According to r²SCAN+rVV10, TlMgAlCl6 in P312 has a formation energy of -1.83 eV atom⁻¹.
At the DFT (r2SCAN) level, tetragonal As$_2$AuSc in P4/nmm shows a formation energy of -0.65 eV atom⁻¹.
At the DFT (r2SCAN) level, Ti6MnRu5 in Immm shows a formation energy of -0.73 eV atom⁻¹.
At the DFT (r2SCAN) level, Hf4AuPN2 in P-6m2 shows a formation energy of -1.37 eV atom⁻¹.
At the DFT (r2SCAN) level, orthorhombic Ga$_2$Ir$_2$Sr$_3$ in Pbcm shows a formation energy of -0.52 eV atom⁻¹.
At the DFT (r2SCAN) level, tetragonal LaNPdSi in P4/nmm shows a formation energy of -1.26 eV atom⁻¹.
According to DFT (r2SCAN), tetragonal Cu$_3$Mg in I4/mmm has a formation energy of -0.03 eV atom⁻¹.
According to r²SCAN+U, monoclinic I$_8$PuSn$_2$Tl in P2/m has a formation energy of -0.85 eV atom⁻¹.
At the DFT (r2SCAN) level, orthorhombic BaCuH$_3$ in Cmc2$_1$ shows a formation energy of -0.43 eV atom⁻¹.
According to DFT (r2SCAN), La4AgIn in P4/mmm has a formation energy of -0.30 eV atom⁻¹.
According to DFT (r2SCAN), orthorhombic CEuF$_3$Na$_2$O$_3$ in Pbca has a formation energy of -2.76 eV atom⁻¹.
According to r²SCAN+rVV10, orthorhombic AsBiY$_3$ in Pnma has a formation energy of -1.16 eV atom⁻¹.
At the DFT (r2SCAN) level, orthorhombic ErCmS$_3$ in Cmcm shows a formation energy of -2.34 eV atom⁻¹.
According to DFT (r2SCAN), tetragonal Ga$_3$Ni$_4$Sc$_2$Zn in P$\bar{4}$m2 has a formation energy of -0.48 eV atom⁻¹.
According to DFT (r2SCAN), Ti3AuC in P21/m has a formation energy of -0.63 eV atom⁻¹.
According to r²SCAN+rVV10, rhombohedral Br$_6$Na$_2$SnTl in R3 has a formation energy of -1.16 eV atom⁻¹.
According to DFT (r2SCAN), tetragonal RuSi$_2$Ti$_2$ in P4/mbm has a formation energy of -0.83 eV atom⁻¹.
At the DFT (r2SCAN) level, tetragonal Rh$_2$SrV in P4/mmm shows a formation energy of -0.20 eV atom⁻¹.
According to r²SCAN+rVV10, BaAgSb in P-6m2 has a formation energy of -0.91 eV atom⁻¹.
According to DFT (r2SCAN), tetragonal In$_6$LaY in P4/mmm has a formation energy of -0.56 eV atom⁻¹.
According to DFT (r2SCAN), trigonal Cs$_3$O$_8$Se$_2$Tl in P$\bar{3}$m1 has a formation energy of -1.39 eV atom⁻¹.
According to DFT (r2SCAN), monoclinic Ge$_2$RuZr$_2$ in C2/m has a formation energy of -0.80 eV atom⁻¹.
According to DFT (r2SCAN), orthorhombic Ru$_3$W in Pmm2 has a formation energy of -0.01 eV atom⁻¹.
At the DFT (r2SCAN) level, Ca3Co7B2 in R-3m shows a formation energy of -0.01 eV atom⁻¹.
At the DFT (r2SCAN) level, Zr4Ru3Cu in Pmmm shows a formation energy of -0.56 eV atom⁻¹.
According to DFT (r2SCAN), Sr3Al2HfO8 in P-3m1 has a formation energy of -3.33 eV atom⁻¹.
According to DFT (r2SCAN), tetragonal Mg$_4$ScY$_5$ in P4/mmm has a formation energy of -0.07 eV atom⁻¹.
At the DFT (r2SCAN) level, orthorhombic PtRbS$_3$U in Cmcm shows a formation energy of -1.39 eV atom⁻¹.
At the DFT (r2SCAN) level, tetragonal AgAl$_3$Ca in I4mm shows a formation energy of -0.30 eV atom⁻¹.
According to r²SCAN+U+rVV10, rhombohedral Br$_8$Ca$_3$V in R$\bar{3}$m has a formation energy of -2.01 eV atom⁻¹.
At the r²SCAN+rVV10 level, Rb4Cu3Cl10 in I4/mmm shows a formation energy of -1.54 eV atom⁻¹.
At the DFT (r2SCAN) level, orthorhombic AcClH$_2$O$_2$ in Pnma shows a formation energy of -2.34 eV atom⁻¹.